Computed values

| crystal | system | theory | mean net Bader charge of Ti [e] | mean net Bader charge of Hf [e] | mean net Bader charge of O [e] |
|---|---|---|---|---|---|
| orthorhombic antipolar HfO₂ (space group No. 61, Pbca) containing titanium on 6.25% of its cation sites | epitaxially strained to the (001) plane of the polar phase at +2% biaxial strain, in its own lowest-energy orientation, single Hf₃₀Ti₂O₆₄ SQS | r2SCAN+rVV10 | 2.35 | 2.73 | -1.35 |